Computed values

Formula, Space group, Case, Theory, Remark, Result
Mo₄S₂SeTe₅, "P3m1, No. 156", "neutral vacancy on the molybdenum sublattice (VMo) (site 2 of 4), supercell of 36 atoms", r2SCAN+rVV10, -, mean outward shift of the defect site's first shell of neighbours 0.043 Å; largest shift of a host atom 0.221 Å
SrGeV₂O₈, "P3̄, No. 147", "neutral vacancy on the vanadium sublattice (v_V), supercell of 36 atoms", r2SCAN, -, mean outward shift of the defect site's first shell of neighbours -0.775 Å; largest shift of a host atom 2.729 Å
Sr-Rh-Sn compound SrRhSn, "P4/nmm, No. 129", "neutral vacancy on the tin sublattice (VSn), supercell of 24 atoms", r2SCAN, -, mean outward shift of the defect site's first shell of neighbours 0.065 Å; largest shift of a host atom 0.203 Å
AgCu5P, P4/mmm, "neutral Ag vacancy, 28-atom cell", r2SCAN, -, mean outward shift of the defect site's first shell of neighbours -0.080 Å; largest shift of a host atom 0.110 Å
Au-Cu-In compound Au₉CuIn₂, "P4/mmm, No. 123", "neutral antisite indium on the gold sublattice (InAu) (site 4 of 4), supercell of 24 atoms", r2SCAN, -, mean outward shift of the defect site's first shell of neighbours 0.030 Å; largest shift of a host atom 0.134 Å
lanthanum tungsten nitride La₃W₂N₆, "I4/mmm, No. 139", "neutral vacancy on the lanthanum sublattice (VLa) (9-fold site), supercell of 33 atoms", r2SCAN, -, mean outward shift of the defect site's first shell of neighbours 0.086 Å; largest shift of a host atom 0.179 Å
ZrTaW14, Cmmm, "neutral W vacancy (site 6 of 6), 32-atom cell", r2SCAN, doubtful: the result may have an error that comes from the set-up or the analysis, mean outward shift of the defect site's first shell of neighbours -0.024 Å
La₅PSe₄, "I4/mmm, No. 139", "neutral vacancy on the lanthanum sublattice (VLa) (next to 1 P and 5 Se), supercell of 30 atoms", r2SCAN, -, mean outward shift of the defect site's first shell of neighbours 0.059 Å; largest shift of a host atom 0.162 Å